{"compound": "Bi2ZrB2O8", "space_group": "R-3m", "method": "HSE06", "computed least direct gap [eV]": 4.38}
{"compound": "TiCrH₃", "space_group": "P4/nmm", "method": "r²SCAN", "density [g/cm³]": 4.45, "energy above competing phases [meV/atom]": 39, "cohesive energy [eV/atom]": 3.33, "states at Fermi level [per eV per atom]": 0.24}